With r2SCAN, we obtain for trigonal Al1 O6 Sb1 Th1 (P312) a theoretical smallest direct gap including spin–orbit coupling (SOC) of 4.75 eV.

With r2SCAN, we obtain for tetragonal Al1 Mn3 Ni4 (I4/mmm) a volume of 12.2 Å³/atom.